{"compound": "ScMg5Cu6", "space_group": "Cmmm", "method": "DFT-r2SCAN", "mean net atomic charge of Sc from Bader analysis [e]": 1.49, "mean net atomic charge of Mg from Bader analysis [e]": 1.55, "mean net atomic charge of Cu from Bader analysis [e]": -1.54}
{"compound": "Sc4Pd5Au", "space_group": "C2/m", "method": "DFT-r2SCAN", "remark": "metallic, and in good metals electrons carry most of the heat", "ratio of bulk modulus to shear modulus": 4.97, "P-wave velocity VP [km/s]": 4.27, "shear wave velocity [km/s]": 1.70, "Debye sound velocity vD [km/s]": 1.93, "Debye temperature TD [K]": 222, "theoretical minimum κL [W/(m·K)]": 0.64}
{"compound": "Mg14ZrZn", "space_group": "P-6m2", "method": "DFT-r2SCAN", "small-sphere absorption in water over the 400–700 nm range [μm²/μm³]": 9.9, "small-sphere absorption in water over the 700–1350 nm range [μm²/μm³]": 2.3}
{"compound": "CeCo2Si2", "space_group": "I4/mmm", "method": "DFT-r2SCAN", "magnetization [T]": 0.068, "electron spin polarisation at εF [%]": 12}